DFT results

The (0001) surface of WMo2Se2S4 in P3m1 was studied in r²SCAN+rVV10, where its surface energy equals 0.1 J/m².
Within r2SCAN meta-GGA, LiY₄N₄ in I4/mmm (remark: the magnetic order is undecided) is found to have a net moment of 0.1 μB per atom.
Within r²SCAN+rVV10, Sr2Eu(PO4)2 in R-3m is found to have an energy of formation of -3.2 eV per atom.
Within r²SCAN+rVV10, PbZrO₃ in R3c (gap: G0W0, wavelength: 589, thickness: 500) is found to have a computed Kane energy of the transition across the least direct gap of 3.34 eV.
Within r2SCAN meta-GGA, Mg₅Sn₃(CN₂)₂N₆ in R3̄m is found to have a volume of 11 Å³ per atom.
Within r²SCAN+rVV10, Cs₅Na₄Bi in P4/m (wavelength: 555, thickness: 200) is found to have a contrast of the reflectance between polarisations at 555 nm of 16 points.
ordered MgSe₀.₅S₀.₅ in P4̄m2 (temperature: 300) was studied in Boltzmann equation in the hybrid HSE06, where its mean lattice thermal conductivity at 300 K by the Boltzmann equation in HSE06 equals 20.28 W/(m K), its lattice thermal conductivity in its worst direction at 300 K by the Boltzmann equation in HSE06 equals 17.38 W/(m K), its ratio of the best direction's lattice thermal conductivity to the worst's at 300 K by the Boltzmann equation in HSE06 equals 1.25, its mean width of the phonons, as a share of their frequency, at 300 K by the Boltzmann equation in HSE06 equals 0.72 % and its share of the lattice thermal conductivity that is tunnelling between modes at 300 K by the Boltzmann equation in HSE06 equals 0.40 %.
Within Boltzmann equation in r²SCAN, Ag2InGaTe2Se2 in C2 (temperature: 300) is found to have a mean lattice thermal conductivity at 300 K by the Boltzmann equation in r2SCAN of 0.69 W/(m K), a lattice thermal conductivity in its worst direction at 300 K by the Boltzmann equation in r2SCAN of 0.63 W/(m K), a ratio of the best direction's lattice thermal conductivity to the worst's at 300 K by the Boltzmann equation in r2SCAN of 1.21, a mean width of the phonons, as a share of their frequency, at 300 K by the Boltzmann equation in r2SCAN of 6.19 % and a share of the lattice thermal conductivity that is tunnelling between modes at 300 K by the Boltzmann equation in r2SCAN of 14.75 %.
The (0001) surface of W3MoTe8 in P63/mmc was studied in r²SCAN+rVV10, where its surface energy equals 0.2 J/m².
The (100) surface of SnBNSe in P21 was studied in r²SCAN+rVV10, where its surface energy equals 0.1 J/m².
a (210)-oriented TaNiB₂ surface in Pnma (spin polarization neglected) was studied in r2SCAN meta-GGA, where its work function equals 4.7 eV.
Within r²SCAN+rVV10, PbSnGe₂Te₄ in R3m (remark: without LO-TO splitting) is found to have a top optical phonon of 162 cm⁻¹.
The (100) surface of HgSe2 in Pa-3 was studied in r²SCAN+rVV10, where its work function equals 4.9 eV.
Within r²SCAN+U, Ba₃Ni₂O₆ in R3̄c is found to have a bulk modulus of 116 GPa.
Within r2SCAN meta-GGA, a (101)-oriented beta-Mo₂N surface is found to have a surface energy of 2.3 J/m².
Within r²SCAN+rVV10, GeSbSe in Pnna is found to have a volume of 30 Å³ per atom.
Li3TaTe4 in P-43m was studied in r²SCAN+rVV10, where its density equals 4.27 g/cm³, its energy above competing phases equals 91 meV/atom and its cohesive energy equals 3.64 eV/atom.
Within HSE06 hybrid DFT, LiCuTe in I4̄c2 is found to have a computed least direct gap of 2.02 eV.
Within r2SCAN meta-GGA, Lu5CN4 in I4/m is found to have a net moment of 0.0 μB per atom.
BiAlSe₂ in I4/mcm was studied in r2SCAN meta-GGA, where its density equals 5.97 g/cm³, its energy above competing phases equals 336 meV/atom, its cohesive energy equals 3.16 eV/atom and its states at Fermi level equals 0.31 per eV per atom.
Within HSE06 hybrid DFT, Mg₂GaSbN₄ in I4̄ is found to have a computed band gap of 2.8 eV.
Li₂BaY₄Te₆ in R3m was studied in r²SCAN, from the optical spectrum, where its plasma energy of the free electrons equals 2.90 eV.
KCuZnAs in R3m was studied in r²SCAN+rVV10, where its density equals 4.37 g/cm³, its energy above competing phases equals 337 meV/atom, its cohesive energy equals 2.56 eV/atom and its states at Fermi level equals 0.33 per eV per atom.
ScMgPdIn in F4̄3m was studied in r2SCAN meta-GGA, where its bulk modulus equals 92 GPa.